DFT results

At the DFT-PBEsol level, NbHfCN [P3m1] (constrained to the VNbCN lattice) shows an electronic DOS in a window of about ±0.2 eV centered on the Fermi energy of 0.183 states/eV per atom and an average electron speed at the Fermi level of 5.334 10⁵ m/s.
According to DFT-PBE, Pb4Si3C [P3m1] has an electronic DOS in a window of about ±0.2 eV centered on the Fermi energy of 0.272 states/eV per atom.
At the DFT (LDA) level, Ru3LiS6 [P-3m1] shows an electronic DOS in a window of about ±0.2 eV centered on the Fermi energy of 1.124 states/eV per atom and a largest single-site spin moment (m_max) of 0.002 μB.
According to DFT-PBEsol, Co3ZrB2 [P6/mmm] has an electronic DOS in a window of about ±0.2 eV centered on the Fermi energy of 0.501 states/eV per atom.
At the DFT (LDA) level, anyuiite (AuPb2) shows an electronic DOS in a window of about ±0.2 eV centered on the Fermi energy of 0.363 states/eV per atom.
According to DFT-PBE, Zn3Cd [I4/mmm] has an electronic DOS in a window of about ±0.2 eV centered on the Fermi energy of 0.351 states/eV per atom and an average electron speed at the Fermi level of 13.38 10⁵ m/s.
According to DFT-r2SCAN, VMnBa2O6 [Pmm2] has an electronic DOS in a window of about ±0.2 eV centered on the Fermi energy of 0.058 states/eV per atom, a spin polarization P close to the Fermi level of 100 % and a largest single-site spin moment (m_max) of 3.312 μB.
At the DFT-PBE level, TaZrSiN [R3m] shows an electronic DOS in a window of about ±0.2 eV centered on the Fermi energy of 0.405 states/eV per atom and an average electron speed at the Fermi level of 4.246 10⁵ m/s.
According to MS2, PtNi3SiGe3 [Pm] (-0.8% biaxial strain in the (001) plane) has an electronic DOS in a window of about ±0.2 eV centered on the Fermi energy of 0.314 states/eV per atom.
According to DFT-PBE, MoNbCN [P3m1] (under uniaxial strain of +1.5% in the [0001] direction, other dimensions fixed) has an electronic DOS in a window of about ±0.2 eV centered on the Fermi energy of 0.365 states/eV per atom and an average electron speed at the Fermi level of 3.175 10⁵ m/s.
At the DFT-r2SCAN level, CaSbO3 [Pm-3m] (on the lattice of SrSbO3) shows an electronic DOS in a window of about ±0.2 eV centered on the Fermi energy of 0.131 states/eV per atom.
According to DFT-r2SCAN, TiTa2ZrSi4 [Pmm2] (+1.5% axial strain in the [010] direction) has an electronic DOS in a window of about ±0.2 eV centered on the Fermi energy of 0.498 states/eV per atom.
According to r²SCAN+D3(BJ)-ATM+SOC, WReS2Te2 [P-6m2] has an electronic DOS in a window of about ±0.2 eV centered on the Fermi energy of 0.299 states/eV per atom.
At the LDA (VWN) level, ZrS [P6_3/mmc] (remark: doubtful) shows an electronic DOS in a window of about ±0.2 eV centered on the Fermi energy of 0.364 states/eV per atom and an average electron speed at the Fermi level of 4.416 10⁵ m/s.
At the WC level, PtPdEuAs2 [P4/nmm] (remark: doubtful) shows an electronic DOS in a window of about ±0.2 eV centered on the Fermi energy of 0.915 states/eV per atom and a spin polarization P close to the Fermi level of 48.75 %.
According to DFT-PBE, Ga3N2P [P3m1] has an electronic DOS in a window of about ±0.2 eV centered on the Fermi energy of 0.075 states/eV per atom.